Calculated properties

Q: What does r2SCAN give for a neutral C self-interstitial (C_{i}) in Zr6CO (space group #155) (32-atom cell)?
A: The DOS near EF (about ±0.4 eV) is 0.756 states/eV per atom.

Task: estimate the PBEsol result for Mg substituting for Co in orthorhombic CoSe2 (space group Pnnm) (1 in 8).
Answer: DOS near EF (about ±0.4 eV) 0.637 states/eV per atom

Task: estimate the HSE06 result for a neutral B vacancy (VB) in Ti3Co5B2 (space group #127) (40-atom cell).
Answer: DOS near EF (about ±0.4 eV) 0.293 states/eV per atom

Task: estimate the r2SCAN+rVV10+SOC result for Nb substituting for Ta (NbTa) in TaMo6 (space group #148) (1 in 5).
Answer: DOS near EF (about ±0.4 eV) 0.512 states/eV per atom